DFT results

- FeIn2Cu3S6 (C2): mBEEF (remark: not the ground state; doubtful: it includes the strain energy of another functional's geometry) energy of mixing from CuInS2 and CuFeS2 in the P-4m2 structure -70.11 meV/atom